Simulation summary

| Crystal | System | Theory | Remark | Result |
|---|---|---|---|---|
| a parallel bilayer of WS2 on MoS2 in AbA CaC stacking | sites lettered from the bottom, anions in capitals, strained to a common lattice, doped by two symmetric gates, carriers at 300 K, atoms held fixed | rev-vdW-DF2 with spin-orbit coupling | not checked against measurements | p_1/p_tot (layers numbered from the bottom) at hole doping p_tot = 3×10¹³ cm⁻² 0.46; p_2/p_tot (layers numbered from the bottom) at hole doping p_tot = 3×10¹³ cm⁻² 0.54; p_1/p_tot (layers numbered from the bottom) at hole doping p_tot = 1×10¹³ cm⁻² 0.46; p_2/p_tot (layers numbered from the bottom) at hole doping p_tot = 1×10¹³ cm⁻² 0.54; p_1/p_tot (layers numbered from the bottom) at hole doping p_tot = 0.3×10¹³ cm⁻² 0.45; p_2/p_tot (layers numbered from the bottom) at hole doping p_tot = 0.3×10¹³ cm⁻² 0.55 |
| 3-layer stack of InSe in AbbA CaaC AbbA stacking | stacking read from the bottom up, capitals denote anions, electrostatically doped in a symmetric double-gate geometry, carrier temperature 300 K, ions clamped | DFT-LDA | not checked against measurements | p_1/p_tot (layers numbered from the bottom) at hole doping p_tot = 3×10¹³ cm⁻² 0.28; p_2/p_tot (layers numbered from the bottom) at hole doping p_tot = 3×10¹³ cm⁻² 0.44; p_3/p_tot (layers numbered from the bottom) at hole doping p_tot = 3×10¹³ cm⁻² 0.28; p_1/p_tot (layers numbered from the bottom) at hole doping p_tot = 1×10¹³ cm⁻² 0.27; p_2/p_tot (layers numbered from the bottom) at hole doping p_tot = 1×10¹³ cm⁻² 0.47; p_3/p_tot (layers numbered from the bottom) at hole doping p_tot = 1×10¹³ cm⁻² 0.27 |
| 4-layer WSe2 nanosheet with AbA–BcB–AbA–BcB interlayer registry | stacking read from the bottom up, capitals denote anions, electrostatically doped in a symmetric double-gate geometry, carrier temperature 300 K, ions clamped | DFT-LDA | not checked against measurements | p_1/p_tot (layers numbered from the bottom) at hole doping p_tot = 3×10¹³ cm⁻² 0.16; p_2/p_tot (layers numbered from the bottom) at hole doping p_tot = 3×10¹³ cm⁻² 0.36; p_3/p_tot (layers numbered from the bottom) at hole doping p_tot = 3×10¹³ cm⁻² 0.31; p_4/p_tot (layers numbered from the bottom) at hole doping p_tot = 3×10¹³ cm⁻² 0.18; p_1/p_tot (layers numbered from the bottom) at hole doping p_tot = 1×10¹³ cm⁻² 0.12; p_2/p_tot (layers numbered from the bottom) at hole doping p_tot = 1×10¹³ cm⁻² 0.41 |
| a 3-layer stack of BN in Ab Bc Ca stacking | sites lettered from the bottom, anions in capitals, doped by two symmetric gates, carriers at 300 K, atoms held fixed | DFT-LDA | not checked against measurements | p_1/p_tot (layers numbered from the bottom) at hole doping p_tot = 3×10¹³ cm⁻² 0.62; p_2/p_tot (layers numbered from the bottom) at hole doping p_tot = 3×10¹³ cm⁻² 0.20; p_3/p_tot (layers numbered from the bottom) at hole doping p_tot = 3×10¹³ cm⁻² 0.19; p_1/p_tot (layers numbered from the bottom) at hole doping p_tot = 1×10¹³ cm⁻² 0.81; p_2/p_tot (layers numbered from the bottom) at hole doping p_tot = 1×10¹³ cm⁻² 0.16; p_3/p_tot (layers numbered from the bottom) at hole doping p_tot = 1×10¹³ cm⁻² 0.03 |
| H-stacked MoSe2-on-WSe2 bilayer in metal-over-metal (AbA CbC) registry | site letters run upward, anions uppercase, layers constrained to equal in-plane lattice constants, doped between two symmetric gate electrodes, Fermi statistics at 300 K, nuclei fixed | r²SCAN+rVV10 | not checked against measurements | p_1/p_tot (layers numbered from the bottom) at hole doping p_tot = 3×10¹³ cm⁻² 0.61; p_2/p_tot (layers numbered from the bottom) at hole doping p_tot = 3×10¹³ cm⁻² 0.39; p_1/p_tot (layers numbered from the bottom) at hole doping p_tot = 1×10¹³ cm⁻² 0.64; p_2/p_tot (layers numbered from the bottom) at hole doping p_tot = 1×10¹³ cm⁻² 0.36; p_1/p_tot (layers numbered from the bottom) at hole doping p_tot = 0.3×10¹³ cm⁻² 0.66; p_2/p_tot (layers numbered from the bottom) at hole doping p_tot = 0.3×10¹³ cm⁻² 0.34 |